Se_Ag (5-fold site) in Ag6SiSO8 (No. 141) (1 in 12) was studied in SevenNet-0+D3(BJ) (machine-learned potential), where its substitutional energy equals -0.3 eV. The (10-10) surface of Fe7Co2 (P-3m1) (6.9 Å film) was studied in MEAM (force field) (remark: doubtful), where its surface formation energy equals 2.5 J/m^2. Within HSE06 hybrid DFT, ordered Ga0.5Al0.5Sb0.5As0.5 (No. 8) is found to have a calculated bandgap of 1.1 eV. ZrMn6AlSn5 (No. 187) was studied in PET-OMat-S (machine-learned potential), where its cell volume per atom equals 17 Å3/atom. Within r2SCAN+SOC, the Ta2VW3(110) surface (No. 123) (6.7 Å film) is found to have an electronic density of states near the Fermi level (within about 0.2 eV) of 0.989 states/eV per atom. the Zr2Pd3NiAl2(11-20) surface (No. 156) (10.5 Å film) was studied in r2SCAN+rVV10, where its work function equals 4.4 eV. Within GGA-PBEsol, Nb substituting for Cu in T′-La2CuO4 (I4/mmm) (1 in 5) is found to have an electronic density of states near the Fermi level (within about 0.4 eV) of 0.156 states/eV per atom. Ti_Zr in ZrCu2Ga (No. 194) (1 in 8) was studied in GGA-PBEsol, where its substitutional energy equals 0.6 eV. Within MACE-MPA-0+D3(BJ) (machine-learned potential), Ag2ZnSnS4 (No. 121) is found to have an elastic stiffness coefficient c44 of 20.33 GPa, a Voigt-Reuss-Hill Poisson ratio ν_VRH of 0.392, a polycrystalline P-wave velocity of 4.048 km/s, a shear sound speed (polycrystalline) of 1.708 km/s and a θD^el of 203.4 K. Within r2SCAN meta-GGA, neutral Vac_Sr (8-fold site) in Sr2Au2Al (No. 12) (30-atom cell) is found to have a mean radial displacement of the defect's first coordination shell (positive outward) of 0.168 angstrom and a maximum displacement of a host atom from its unrelaxed position of 0.541 angstrom. Within GGA-PBEsol, Fe substituting for Co in Mg2Co3Ga (R-3m) (1 in 12) is found to have an a of 4.868 angstrom, a cell length c of 11.86 angstrom, an average bond length at the dopant site (6 nearest neighbors) of 2.429 angstrom and a relative variation of the volume per atom of 0.289 %. Within r2SCAN+SOC, a neutral Al-on-Ca antisite in CaAuAl (Pnma) (24-atom cell) is found to have an electronic density of states near the Fermi level (within about 0.4 eV) of 0.406 states/eV per atom. P_S (site 1 of 2) in ordered GaTe0.125Se0.625S0.25 (No. 1) (1 in 4) was studied in DFT-LDA (remark: doubtful), where its total spin magnetic moment of the cell equals 0.000 μB and its largest local magnetic moment (spin contribution) equals 0.000 μB. As_S (next to 3 Cd and 1 Mg) in ordered Mg0.5Cd0.5S0.5Se0.5 (No. 6) (1 in 8) was studied in HSE06 hybrid DFT, where its calculated largest eigenvalue gap in the neighborhood of the Fermi level equals 2.185 eV and its calculated E_gap (HOMO-LUMO) equals 0.000 eV. Within GGA-PBEsol, the (010) surface of GeS2 (Fdd2) (9.4 Å film) is found to have an ionisation energy of 6.2 eV. In_Zn (site 1 of 3) in Cd2HgZn3S6 (No. 156) (1 in 12) was studied in r2SCAN+D3(BJ)-ATM (remark: doubtful: the moment doesn't fit the electron count, so bands are partly filled on this k-mesh), where its total spin magnetic moment of the cell equals 0.556 μB and its largest local magnetic moment (spin contribution) equals 0.088 μB. BaCaAsF (No. 129) was studied in r2SCAN meta-GGA, where its E_form equals -2.4 eV atom⁻¹. Within MVS, SrBiO3 (No. 148) is found to have a calculated bandgap of 1.0 eV. ScPtSn (No. 189) was studied in TM, where its reflectivity at 589 nm equals 52.91 %, its optical constant n at 589 nm equals 4.173, its absorption index k at 589 nm equals 2.948, its optical constant n at 193 nm equals 1.480 and its absorption index k at 193 nm equals 2.403. Ag2Cu7 (No. 162) was studied in BEEF-vdW, where its electronic density of states near the Fermi level (within about 0.2 eV) equals 0.273 states/eV per atom. Within DFT-LDA, the Au3Ge2(100) surface (No. 2) (9.8 Å film) (remark: doubtful: it includes the strain energy of another functional's geometry) is found to have a surface formation energy of 1.0 J/m^2. the Rb2Pt3S4(110) surface (No. 69) (11.0 Å film) was studied in SevenNet-0 (machine-learned potential), where its surface formation energy equals 0.5 J/m^2. Within rVV10, Cd_Mg in MgTe (No. 166) (1 in 14) is found to have a calculated largest eigenvalue gap in the neighborhood of the Fermi level of 1.607 eV and a calculated E_gap (HOMO-LUMO) of 1.607 eV. Measurements on undoped MgTe (phase not stated) find a band gap of 3.49 eV. Within r2SCAN+SOC, the ScIrGa2(001) surface (No. 11) (14.4 Å film) is found to have a work function of 3.4 eV.